First-principles data

- Sc4STe5 [C2/m]: BEEF-vdW DOS near EF (about ±0.2 eV) 0.277 states/eV per atom
- YSi2 [Cmcm]: LDA DOS near EF (about ±0.2 eV) 0.483 states/eV per atom
- LaPtSnSi [Cmcm]: optB86b-vdW DOS near EF (about ±0.2 eV) 0.359 states/eV per atom
- UCuAs2 [P4/nmm]: HISS DOS near EF (about ±0.2 eV) 0.215 states/eV per atom, spin polarization around the Fermi energy 31.24 %, maximum local spin moment 1.990 Bohr magnetons
- Ti4Pt2Si3Ge [Amm2]: N12 DOS near EF (about ±0.2 eV) 0.627 states/eV per atom
- Fe5Pt4Mn [P4/mmm]: BEEF-vdW DOS near EF (about ±0.2 eV) 0.651 states/eV per atom, spin polarization around the Fermi energy 0.51 %, maximum local spin moment 3.104 Bohr magnetons
- TaMnIr6 [P4/mmm]: mBEEF DOS near EF (about ±0.2 eV) 0.794 states/eV per atom, spin polarization around the Fermi energy 30.43 %, maximum local spin moment 3.650 Bohr magnetons
- Ti2InSi [P4/mmm], on the lattice of Ti2InGa: HSE12s DOS near EF (about ±0.2 eV) 0.301 states/eV per atom, avg. Fermi velocity vF 5.557 10⁵ m/s
- Y2Sc2O [P4/mmm], at 2 GPa: r²SCAN DOS near EF (about ±0.2 eV) 1.009 states/eV per atom
- Mn2Ga2Si [P-3m1]: GGA-PBEsol DOS near EF (about ±0.2 eV) 0.623 states/eV per atom, spin polarization around the Fermi energy 31.09 %, GH 63.56 GPa, Young's modulus (Voigt–Reuss–Hill average) 164.8 GPa, c11 228.1 GPa, c12 131.8 GPa
- WRu4Al3 [I4/mmm]: r2SCAN-L DOS near EF (about ±0.2 eV) 0.318 states/eV per atom
- WPd3Rh5 [Imm2]: HSE DOS near EF (about ±0.2 eV) 0.646 states/eV per atom
- Sn2TiS3Te3 [P3m1]: r2SCAN+rVV10 (remark: doubtful) DOS near EF (about ±0.2 eV) 0.307 states/eV per atom
- PdNi2 [P-3m1], +1.5% (0001) biaxial strain: LDA DOS near EF (about ±0.2 eV) 1.744 states/eV per atom, avg. Fermi velocity vF 2.458 10⁵ m/s, spin polarization around the Fermi energy -75.69 %, maximum local spin moment 0.731 Bohr magnetons, spin-orbit-induced magnetic anisotropy energy (positive for an easy axis) 0.126 meV atom⁻¹, volumetric magnetocrystalline anisotropy Kmc (positive for easy axis, negative for easy plane) 1.647 MJ/m³
- CaYAu2Sn2 [P-3m1], lattice parameters set to CaYCu2Sn2 values: rev-vdW-DF2 DOS near EF (about ±0.2 eV) 0.484 states/eV per atom
- PtNi2In [I-4m2]: LDA DOS near EF (about ±0.2 eV) 1.278 states/eV per atom, avg. Fermi velocity vF 2.321 10⁵ m/s